Formula, Space group, System, Method, Remark, Result
MnPt2Cu6, C2/m, -, LDA+SOC, not the ground state, density of states N(E) averaged over approximately EF ± 0.2 eV 0.400 states/eV per atom; highest spin moment of any atom 3.231 μB; maximum absolute site-resolved orbital moment m_orb 0.032 μB
rhombohedral Ga₄HgAs₄S (112̄0), "R3m, rhombohedral", d_slab = 4.0 Å, r2SCAN, "doubtful: the cells may differ in a second way, such as a distortion that only some of them made, so their differences needn't come from the stated change", surface energy σ 0.45 J m-2
orthorhombic Hg₄PbSe₅ (100), "Imm2, orthorhombic", d_slab = 6.6 Å, HSE06, -, surface energy σ 0.16 J m-2
Pd3InSn, C2/m, "(100) surface, 14.6 Å film", r2SCAN, -, density of states N(E) averaged over approximately EF ± 0.2 eV 0.332 states/eV per atom